BaScSnF (P4/nmm, #129); vdW-DF3-opt2; V/N: 27.0 Å^3/atom
SrN₆ (P2₁/m, #11); DFT (PBEsol); V/N: 14.0 Å^3/atom
HfWO₅ (C2/m, #12), ε_[001] = -0.5%, uniaxial; r2SCAN meta-GGA; V/N: 14.1 Å^3/atom
Ba3AsClBr2 (P4/mmm); DFT-LDA; V/N: 37.4 Å^3/atom
Cd₇S₅SeTe (R3m, #160), under 4.5 GPa pressure; MACE-MPA-0 (machine-learned potential); V/N: 21.0 Å^3/atom
V2MoCrN4 (P-6m2); r2SCAN+rVV10; V/N: 8.8 Å^3/atom
Ti₅Rh₃ (Im3̄m, #229); HSE12s; V/N: 14.7 Å^3/atom
Be3Hg3SeTe5 (P3m1), +1% uniaxial strain along [0001]; PET-OMAD-S (machine-learned potential); V/N: 27.1 Å^3/atom
Mn₂Al (I4/mmm, #139), (110)-plane biaxial strain: +0.5%; r2SCAN meta-GGA; V/N: 11.4 Å^3/atom
Cu₂CaGeSe₄ (I4̄2m, #121); SOGGA; V/N: 23.1 Å^3/atom
LiRu₃C (Pm3̄m, #221); r2SCAN meta-GGA; V/N: 12.7 Å^3/atom
CoPt₂Ni₉ (P4/mmm, #123), ε_[100] = -0.8%, uniaxial; SevenNet-0 (machine-learned potential); V/N: 11.7 Å^3/atom